Cs2CeCl6 (dicesium cerium hexachloride) in P-3m1
functional: DFT-PBEsol
calculated electronic band gap: 1.72 eV